Task: estimate the r2SCAN meta-GGA result for the (11-20) facet of Zn2WMoN4 (space group P-6m2, No. 187) (5.8 Å thick).
Answer: calculated band gap 0.0 eV

Task: estimate the DFT (PBEsol) result for cobalt at the iron position (next to 8 Fe) in D03 Fe3Ga (1 out of 24).
Answer: density of states within about 0.4 eV of the Fermi level 0.978 states/eV per atom, spin polarisation near the Fermi level -32.66 %, net spin moment of the cell 46.79 μB and largest spin moment on one atom 2.424 μB

Q: What does r2SCAN+SOC give for a neutral aluminum vacancy (next to 6 Al, 6 Ni and 2 Pt) in PtNi3Al4 (space group I4/mmm, No. 139) (32-atom simulation cell)?
A: The density of states within about 0.4 eV of the Fermi level is 0.450 states/eV per atom.

Q: What does PET-OMat-S (machine-learned potential) give for CdHg4S2Se3 (space group I-4m2, No. 119)?
A: The volume is 29 Å³/atom.

Q: What does DFT-LDA give for the (10-10) facet of Sc3AsS2 (space group P-3m1, No. 164) (12.9 Å thick) (remark: doubtful: it includes the strain energy of another functional's geometry)?
A: The surface energy is 1.5 J/m2.

Task: estimate the r2SCAN meta-GGA result for a neutral Pt-on-Al antisite (next to 6 Al, 1 Ni, 3 Pt and 4 Rh) in Rh2PtNiAl4 (space group R-3m) (32-atom cell).
Answer: density of states within about 0.4 eV of the Fermi level 0.478 states/eV per atom

Task: estimate the HSE06 hybrid DFT result for the (110) facet of cubic MgO2 (3.4 Å thick).
Answer: mean distance to the nearest neighbour 1.619 Å, distance between the film's outermost nuclei 2.483 Å and shortest distance between two atoms 1.474 Å

Task: estimate the DFT-LDA result for the (100) surface of GaAlBAs3 (space group Imm2) (5.6 Å film).
Answer: calculated band gap 0.0 eV

Q: What does HISS give for MgAu5As (space group P4/mmm, No. 123)?
A: The density of states within about 0.4 eV of the Fermi level is 0.317 states/eV per atom.

Q: What does HSE06 hybrid DFT give for the (001) facet of Ru4Ni3 (space group C2/m, No. 12) (15.2 Å thick) (remark: doubtful: it includes the strain energy of another functional's geometry)?
A: The surface energy is 2.6 J/m2.

Task: estimate the r2SCAN meta-GGA result for the (110) surface of TiCoNiZn (space group F-43m) (6.1 Å film).
Answer: surface energy 2.1 J/m2

Task: estimate the HSE06 hybrid DFT result for Rb2ZnGe (space group Cmcm, No. 63).
Answer: calculated smallest direct gap 0.872 eV

Task: estimate the DFT (PBEsol) result for zinc at the indium position in InNbO4 (space group P2/c, No. 13) (1 out of 4).
Answer: calculated widest gap near the Fermi level 3.236 eV and calculated gap between filled and empty levels 0.000 eV

Task: estimate the r2SCAN+SOC result for silicon at the aluminum position in Hf2ZrAl (space group P4/mmm, No. 123) (1 out of 8).
Answer: density of states within about 0.4 eV of the Fermi level 0.800 states/eV per atom

Task: estimate the r2SCAN meta-GGA result for the (100) facet of BaPd2Ag4 (space group I4/mmm, No. 139) (10.5 Å thick).
Answer: surface energy 0.8 J/m2

Task: estimate the DFT (PBEsol) result for the (11-20) facet of Zr3TaC2N2 (space group R-3m, No. 166) (4.8 Å thick).
Answer: work function 3.4 eV

Task: estimate the r2SCAN meta-GGA result for germanium at the silicon position (5-fold site) in YIrSi3 (space group I4mm, No. 107) (1 out of 15).
Answer: density of states within about 0.4 eV of the Fermi level 0.266 states/eV per atom

Task: estimate the r2SCAN meta-GGA result for silicon at the gallium position in Nb3GaC2 (space group P63/mmc, No. 194) (1 out of 8).
Answer: density of states within about 0.4 eV of the Fermi level 0.297 states/eV per atom

Task: estimate the r2SCAN meta-GGA result for Ba6ScPbO2 (space group Fm-3m).
Answer: elastic Debye temperature 180.2 K

Q: What does r2SCAN meta-GGA give for the (11-20) facet of SrAl2As2 (space group P63/mmc, No. 194) (4.0 Å thick)?
A: The ionization energy is 3.6 eV.

Q: What does r2SCAN meta-GGA give for BaSr3Pd (space group Pm-3m, No. 221)?
A: The density of states within about 0.4 eV of the Fermi level is 0.816 states/eV per atom.

Task: estimate the HSE03 result for the neutral nitrogen interstitial in RuRhAl12 (space group Amm2, No. 38) (28-atom simulation cell).
Answer: density of states within about 0.4 eV of the Fermi level 0.239 states/eV per atom

Q: What does Stillinger-Weber (force field) give for HgZn4S2Te3 (space group R3m) (remark: without LO-TO splitting)?
A: The highest zone-center phonon frequency is 412 cm-1.

Task: estimate the HSE06 hybrid DFT result for Li4Ga4S4Te3Se (space group P1, No. 1).
Answer: formation energy -1.0 eV/atom

Q: What does HSE06 hybrid DFT give for the (100) facet of Ta3W2Mo3 (space group Immm, No. 71) (4.8 Å thick)?
A: The work function is 3.7 eV.

Task: estimate the TM result for Cd substituting for Al in Cu2ZnAlSe4 (space group I-42m) (1 in 4).
Answer: density of states within about 0.4 eV of the Fermi level 0.529 states/eV per atom

Q: What does DFT (PBEsol) give for phosphorus at the oxygen position (site 1 of 3) in Sr2SnO4 (space group P42/ncm, No. 138) (1 out of 16)?
A: The substitution energy is 6.8 eV.

Q: What does r2SCAN meta-GGA give for HfRh3Ge2 (space group P63/mmc, No. 194)?
A: The lattice constant a is 4.244 Å and the lattice constant c is 11.65 Å.

Q: What does DFT (PBEsol) give for Zr5NiZn4 (space group P4/mmm, No. 123)?
A: The volume is 17 Å³/atom.

Task: estimate the r2SCAN meta-GGA result for the (11-20) facet of Zr4InGeN2 (space group P-6m2, No. 187) (6.5 Å thick).
Answer: surface energy 1.6 J/m2

Task: estimate the DFT-LDA result for Ni5Al3 (space group Cmmm, No. 65).
Answer: density of states within about 0.4 eV of the Fermi level 0.449 states/eV per atom

Q: What does HSE06 hybrid DFT give for ZrS2 (space group C2/m, No. 12)?
A: The calculated widest gap near the Fermi level is 1.798 eV and the calculated gap between filled and empty levels is 1.798 eV.
In the lab, ZrS2 (phase not stated) shows a band gap of 1.68 eV (single crystal, 298 K, indirect, E perpendicular to c, optical transmission).